RhFeCo$_{2}$Se$_{6}$ in R3
functional: DFT-r2SCAN
average QTAIM atomic volume of Co: 10.6 Å^3
average QTAIM atomic volume of Fe: 10.5 Å^3
average QTAIM atomic volume of Rh: 15.4 Å^3
average QTAIM atomic volume of Se: 21.1 Å^3

CeSiBO$_{5}$ in P3$_{1}$
functional: r²SCAN+U
average QTAIM atomic volume of Ce: 17.3 Å^3
average QTAIM atomic volume of Si: 2.8 Å^3
average QTAIM atomic volume of B: 1.1 Å^3
average QTAIM atomic volume of O: 13.9 Å^3

CoTi$_{5}$Sb$_{2}$ in I4/mcm
functional: DFT-r2SCAN
average QTAIM atomic volume of Ti: 12.3 Å^3
average QTAIM atomic volume of Co: 18.5 Å^3
average QTAIM atomic volume of Sb: 29.2 Å^3

NaSe$_{2}$ in I-42d
functional: r²SCAN+rVV10
average QTAIM atomic volume of Na: 10.0 Å^3
average QTAIM atomic volume of Se: 33.7 Å^3